Computed values

formula & space group & case & method & remark & result \\
\hline
Al4 Ca1 Mg1 & #216 & neutral Mg-on-Al antisite defect, 48 atoms per supercell & SOGGA & - & electronic density of states near the Fermi level (within about 0.4 eV) 0.517 states/eV per atom \\
PdNi3Ga3Al & R3 & neutral Pd-on-Al antisite, 32-atom cell & HSE06 hybrid DFT & - & electronic density of states near the Fermi level (within about 0.4 eV) 0.339 states/eV per atom \\
Ge5 La8 Si1 & #82 & Pb at the Ge position (site 2 of 2), 1 in every 10 substituted & DFT-LDA & - & electronic density of states near the Fermi level (within about 0.4 eV) 0.592 states/eV per atom \\
Al3 B1 Ir6 Y2 & #187 & - & DFT-LDA & - & electronic density of states near the Fermi level (within about 0.4 eV) 0.485 states/eV per atom \\
Hf4ZnC2Sb & P-6m2 & neutral Hf vacancy (site 2 of 2), 32-atom cell & DFT (PBEsol) & - & electronic density of states near the Fermi level (within about 0.4 eV) 0.465 states/eV per atom \\
Ta2Si & I4/mcm & Sn substituting for Si, 1 in 8 & DFT (PBEsol) & - & electronic density of states near the Fermi level (within about 0.4 eV) 0.608 states/eV per atom \\
N3 Nb1 Ta5 & #146 & neutral Nb monovacancy, 36 atoms per supercell & r2SCAN+SOC & - & electronic density of states near the Fermi level (within about 0.4 eV) 0.390 states/eV per atom \\
L12 CrNi$_{3}$ & #221 & - & HSE06 hybrid DFT & - & electronic density of states near the Fermi level (within about 0.4 eV) 0.590 states/eV per atom; spin polarisation of the electronic states near the Fermi level 20.12 %; largest atomic spin magnetic moment 3.169 μB \\
Ge1 Ni1 Zr1 & #62 & - & DFT (PBEsol) & - & electronic density of states near the Fermi level (within about 0.4 eV) 0.479 states/eV per atom \\
Hf6FeNi & C2/m & neutral Hf vacancy (12-fold site), 32-atom cell & r2SCAN+rVV10 & - & electronic density of states near the Fermi level (within about 0.4 eV) 0.942 states/eV per atom \\
Nb3In & Pm-3n & Ti substituting for Nb, 1 in 24 & HSE06 hybrid DFT & doubtful: the cells may differ in a second way, such as a distortion that only some of them made, so their differences needn't come from the stated change & electronic density of states near the Fermi level (within about 0.4 eV) 0.863 states/eV per atom \\
Al6 Ni1 Ru5 & #123 & Mn at the Ru position (site 3 of 3), 1 in every 20 substituted & r2SCAN+rVV10 & - & electronic density of states near the Fermi level (within about 0.4 eV) 0.556 states/eV per atom; spin polarisation of the electronic states near the Fermi level -2.19 %; net spin magnetization integrated over the cell 3.474 μB; largest atomic spin magnetic moment 3.349 μB \\